DFT results

With r2SCAN, we obtain for an O atom (bonded to 3 Ga; 1.82 Å from the defect) at interstitial H (charge -1; as a hydroxyl; nearest metals Ga at 2.2 Å, Ga at 2.3 Å, Ga at 2.6 Å, Zn at 2.7 Å and Ga at 2.8 Å) in amorphous InGaZnO4 (cooled at 270 K/ps) (remark: such values missed their lab check; a learned potential made the glass; metals trap two of the electrons, and in HSE06 such forms are almost never as stable as charge +1; includes a lasting rearrangement of the glass) a C_Q(¹⁷O) of 4.28 MHz and an EFG tensor asymmetry of 0.60.

With r²SCAN-D4/SMD//B3LYP-D4 with no outer waters, we obtain for the aqueous conversion of [Zn(S2O3)(H2O)5] (octahedral, singlet, ligand bound by 1 S) to [Zn(S2O3)(H2O)3] (tetrahedral, singlet, ligand bound by 1 S) (balanced by liquid water; ligand, in any protonation state: thiosulfate) (remark: not checked against measurements) a standard free energy change ΔG° at 25 °C of 8.1 kJ/mol.

Calculations on interstitial F (Fᵢ) diffusion in metallic silver (Ag) (Fm3̄m) (p(HF) = p(H₂) = 1 bar, assuming a dilute solution and no compound formation) with r²SCAN + harmonic transition-state theory (remark: not checked against measurements) yield a base-10 logarithm of the permeability in atoms per meter per second at 100 °C of -6.7, a base-10 logarithm of the permeability in atoms per meter per second at 400 °C of 4.3 and a base-10 logarithm of the permeability in atoms per meter per second at 800 °C of 9.5.

Calculations on the reaction O-H* + CoCp(CO)2 → O-Co(CO)2* + CpH (CoCp(CO)2 = dicarbonyl(cyclopentadienyl)cobalt) on methylated a-SiO₂ (SiOCH model) with 2.8 Si-CH₃ and 1.4 OH per nm² (1.45 nm² surface unit cell, gas-phase pressure of 10 Pa) with transition-state theory on rev-vdW-DF2//r²SCAN+rVV10 (remark: not checked against measurements; a structure isn't fully relaxed; one patch of a glass that a learned potential made; the slab may have a lower form) yield an Arrhenius activation energy for product desorption into the gas phase at 250 °C of 0.60 eV and a log10(k_des/s⁻¹) of the gaseous product at 250 °C of 11.5.